DFT results

r²SCAN on HSE06 geometries gives a nitrogen–copper defect pair (NO–CuZn) in ZnO (zinc oxide) (charge 0, spin 1, about C1 symmetry, nucleus: Zn with 1 N at 1.96 Å and 3 O at 1.97 to 2.00 Å, 3.16 Å from the atom with the most spin) a quadrupole coupling constant of ⁶⁷Zn of -9.74 MHz and a net spin within the atom's Voronoi cell of 0.025 electrons.